Computed values

## amorphous HfO2 on amorphous InGa3Zn2O8, In atom (bonded to 5 O at 2.07 to 2.33 Å; 2.9 Å from the defect's centre; 2.2 Å into the amorphous InGa3Zn2O8 from the interface) at a Ga vacancy with added 2 H (charge -1; 2.9 Å into the amorphous InGa3Zn2O8 from the interface) in a stack
HSE results
remark: one small model of the interface; includes a wider rearrangement of the stack
q_In (IAO, ground state): 1.15 e